bare Ru(0001), ordered monolayer of the thiol C6H6S (R-SH → RS* + ½ H2, R = phenyl), 3.17 molecules per nm², 1 per cell; rev-vdW-DF2 (remark: not checked against measurements); ΔE_rxn per molecule (vs uncoated surface + gas, negative if favourable): -2.75 eV; reaction energy per unit area relative to the uncoated surface and gas-phase molecules (negative = favorable): -8.7 eV/nm²; work function of the unfunctionalized surface: 5.35 eV
adsorbate-free TiN(100), ordered monolayer of the phosphonic acid C8H19O3P (R-PO(OH)2 → RPO3H* + ½ H2, R = octyl), Γ = 3.2 molecules nm⁻², 2/cell; rev-vdW-DF2 (remark: not checked against measurements); ΔE_rxn per molecule (vs uncoated surface + gas, negative if favourable): -3.57 eV; reaction energy per unit area relative to the uncoated surface and gas-phase molecules (negative = favorable): -11.4 eV/nm²; work function of the unfunctionalized surface: 3.18 eV
clean W(110), ordered monolayer of the phosphonic acid C12H27O3P (R-PO(OH)2 → RPO3* + H2, R = dodecyl), Γ = 4.72 molecules nm⁻², 1/cell; optB88-vdW on rev-vdW-DF2 geometries (remark: not checked against measurements); ΔE_rxn per molecule (vs uncoated surface + gas, negative if favourable): -4.88 eV
α-quartz SiO2(0001) with 9.7 geminal silanols per nm², ordered monolayer of the silanetriol C4H12O3Si (O-H* + R-Si(OH)3 → O-Si(OH)2R* + H2O, R = butyl), 4.87 molecules per nm², 1 per cell; rev-vdW-DF2 (remark: not checked against measurements; the silanes aren't cross-linked; includes a rearrangement of the surface); ΔE_rxn per molecule (vs uncoated surface + gas, negative if favourable): -0.72 eV; reaction energy per unit area relative to the uncoated surface and gas-phase molecules (negative = favorable): -3.5 eV/nm²
clean Cu(100), ordered monolayer of the thiol C10H5F17S (R-SH → RS* + ½ H2, R = 1H,1H,2H,2H-perfluorodecyl), Γ = 2.63 molecules nm⁻², 1/cell; r2SCAN+rVV10 on rev-vdW-DF2 geometries (remark: not checked against measurements; without the metal adatoms that real thiolates bind); ΔE_rxn per molecule (vs uncoated surface + gas, negative if favourable): -2.66 eV
clean Co(0001), ordered monolayer of the thiol C12H23F3S (R-SH → RS* + ½ H2, R = 12,12,12-trifluorododecyl), Γ = 3.17 molecules nm⁻², 1/cell; BEEF-vdW on rev-vdW-DF2 geometries (remark: not checked against measurements); ΔE_rxn per molecule (vs uncoated surface + gas, negative if favourable): -2.00 eV; work function of the unfunctionalized surface: 5.14 eV
clean Mo(110), ordered monolayer of the thiol C12H10S (R-SH → RS* + ½ H2, R = biphenyl-4-yl), Γ = 3.58 molecules nm⁻², 1/cell; r2SCAN+rVV10 on rev-vdW-DF2 geometries (remark: not checked against measurements); ΔE_rxn per molecule (vs uncoated surface + gas, negative if favourable): -3.42 eV; work function of the unfunctionalized surface: 4.76 eV
bare (101)-oriented anatase TiO2 substrate, ordered monolayer of the carboxylic acid C13H10O2 (R-COOH → RCOO* + H*, R = biphenyl-4-yl, H* on a surface anion), Γ = 5.17 molecules nm⁻², 2/cell; BEEF-vdW on rev-vdW-DF2 geometries (remark: not checked against measurements; protons moved, so the layer isn't quite the equation's product); ΔE_rxn per molecule (vs uncoated surface + gas, negative if favourable): -0.64 eV
bare monoclinic HfO2(-111), ordered monolayer of the sulfonic acid C10H5F17O3S (R-SO3H → RSO3* + H*, R = 1H,1H,2H,2H-perfluorodecyl, H* on a surface anion), 2.29 molecules per nm², 1 per cell; r2SCAN+rVV10 on rev-vdW-DF2 geometries (remark: not checked against measurements); ΔE_rxn per molecule (vs uncoated surface + gas, negative if favourable): -4.23 eV
bare Ag(111), ordered monolayer of the thiol C2H6S (R-SH → RS* + ½ H2, R = ethyl), 3.97 molecules per nm², 2 per cell; r2SCAN+rVV10 on rev-vdW-DF2 geometries (remark: not checked against measurements; without the metal adatoms that real thiolates bind); ΔE_rxn per molecule (vs uncoated surface + gas, negative if favourable): -0.94 eV
4H-SiC(0001), with one OH on each top Si atom, ordered monolayer of the silanetriol C8H20O3Si (O-H* + R-Si(OH)3 → O-Si(OH)2R* + H2O, R = octyl), Γ = 4.88 molecules nm⁻², 2/cell; optB88-vdW on rev-vdW-DF2 geometries (remark: not checked against measurements; on the hexagonally stacked one of this polytype's two terraces; the silanes aren't cross-linked); ΔE_rxn per molecule (vs uncoated surface + gas, negative if favourable): -0.77 eV
pristine α-Al2O3(0001), ordered monolayer of the thiol C6H6S (R-SH → RS* + H*, R = phenyl, H* on a surface anion), Γ = 5.11 molecules nm⁻², 2/cell; r2SCAN+rVV10 on rev-vdW-DF2 geometries (remark: not checked against measurements); ΔE_rxn per molecule (vs uncoated surface + gas, negative if favourable): -1.61 eV
clean Ta(110), ordered monolayer of the carboxylic acid C5H10O2 (R-COOH → RCOO* + ½ H2, R = butyl), Γ = 5.21 molecules nm⁻², 2/cell; optB88-vdW on rev-vdW-DF2 geometries (remark: not checked against measurements; a carboxylate has bent over, and binds through its carbon too); ΔE_rxn per molecule (vs uncoated surface + gas, negative if favourable): -3.23 eV
bare wurtzite ZnO(10-10), ordered monolayer of the thiol C4H10S (R-SH → RS* + H*, R = butyl, H* on a surface anion), Γ = 3.98 molecules nm⁻², 2/cell; r2SCAN+rVV10 on rev-vdW-DF2 geometries (remark: not checked against measurements); ΔE_rxn per molecule (vs uncoated surface + gas, negative if favourable): -2.26 eV
bare monoclinic ZrO2(-111), ordered monolayer of the sulfonic acid C12H26O3S (R-SO3H → RSO3* + H*, R = dodecyl, H* on a surface anion), 2.25 molecules per nm², 1 per cell; r2SCAN+rVV10 on rev-vdW-DF2 geometries (remark: not checked against measurements); ΔE_rxn per molecule (vs uncoated surface + gas, negative if favourable): -4.19 eV
Si(100)-(2×1), with one H on each dimer atom, ordered monolayer of the alkene C14H25F3 (Si-H* + R-CH=CH2 → Si-CH2CH2R*, R = 12,12,12-trifluorododecyl), 3.38 molecules per nm², 2 per cell; r2SCAN+rVV10 on rev-vdW-DF2 geometries (remark: not checked against measurements); ΔE_rxn per molecule (vs uncoated surface + gas, negative if favourable): -2.45 eV